Simulation summary

[PBEsol] InGa₂N₃ (P3m1, trigonal), shear strain of +4.5% between the [112̄0] and [0001] directions (remark: doubtful: the gap is so narrow that the bands may be inverted): mean electron mass = 0.08 m_e